[HSE06] alpha-quartz SiO2 (space group P3221), Hf on Si's site next to interstitial K (remark: the host may rearrange around Hf_Si–K_i(-1)): (+/-) thermodynamic transition level above the valence band edge = 6.35 eV, (+/-) thermodynamic transition level below the conduction band edge = 1.43 eV
[HSE06] TiBa2S4 (space group Pnma), Cl on the S site (Cl_S), 4c (0.02, 0.25, 0.91) (remark: further charges may be stable): (+/0) thermodynamic transition level above the valence band edge = 2.26 eV, donor ionization energy (+/0) = 0.70 eV